At the r²SCAN+rVV10 level, Zn$_\text{Cd}$ in CdTe shows a Bader charge on Zn for defect charge state q = 0 of 0.63 e.